First-principles data

Task: estimate the PBEsol+DMFT result for GaZnCoAg (space group F$\bar{4}$3m).
Answer: largest lasting moment of a d shell in the paramagnet 0.543 μB, largest instantaneous moment of a d shell 1.434 μB and mass enhancement of the quasiparticles 1.822